Simulation summary

DFT-r2SCAN run on Ca2ScSbO6 (11-1) (P2_1/c) finished: surface energy = 1.42 J/m²
r2SCANh run on Li8CaMg7P8 (F-43m) finished: formation energy = -0.93 eV per atom
DFT-r2SCAN run on AlPO4 (P3_2) finished: formation energy = -2.63 eV per atom; vs experiment: AlPO4 (phase not stated): formation enthalpy -1733.8 kJ/mol (single crystal, 298 K)
DFT-r2SCAN run on Cs5GeO3(NH)(NH2) (C2/m) finished: magnetic moment = 0.00 μB per atom